DFT results

CdB$_2$O$_4$ in #87, -2.4% [001] uniaxial strain; r²SCAN; orientationally averaged effective hole mass (harmonic average) 1.485 m₀; energy relative to the unstrained structure 8.097 meV atom⁻¹; σ (uniaxial, tension positive) -10.02 GPa
C$_{16}$H$_{11}$BrO in #14, at 1.5 GPa; r²SCAN+rVV10; orientationally averaged effective hole mass (harmonic average) 3.097 m₀
C$_2$H$_8$N$_4$O$_3$ in #14, at 0.5 GPa; r²SCAN+D3(BJ) (remark: doubtful); orientationally averaged effective hole mass (harmonic average) 4.040 m₀
Cd$_2$HgZnS$_4$ in #6; DFT-LDA; orientationally averaged effective hole mass (harmonic average) 0.225 m₀
NaBiHf$_2$O$_6$ in #12, lattice parameters set to NaBiTi$_2$O$_6$ values; GGA-PBEsol; orientationally averaged effective hole mass (harmonic average) 2.060 m₀
TiSSe in #24; DFT-LDA; orientationally averaged effective hole mass (harmonic average) 0.661 m₀
InAl$_2$As$_3$ in #44; GGA-PBEsol; orientationally averaged effective hole mass (harmonic average) 0.173 m₀
Pb$_3$Ti$_2$SnO$_9$ in #8, -4.5% [001] uniaxial strain; GGA-PBEsol; orientationally averaged effective hole mass (harmonic average) 0.594 m₀; energy relative to the unstrained structure 17.68 meV atom⁻¹; σ (uniaxial, tension positive) -9.878 GPa
TlAsP$_2$S$_6$ in #4; GGA-PBEsol; orientationally averaged effective hole mass (harmonic average) 1.546 m₀
Sn$_3$SiO$_8$ in #121, lattice parameters set to Zr$_3$SiO$_8$ values; GGA-PBEsol (remark: doubtful); orientationally averaged effective hole mass (harmonic average) 4.712 m₀
K2NaSbO4 in I-4; GGA-PBEsol (remark: doubtful); orientationally averaged effective hole mass (harmonic average) 8.073 m₀
TaCoSi in #216; WC (remark: doubtful); orientationally averaged effective hole mass (harmonic average) 0.670 m₀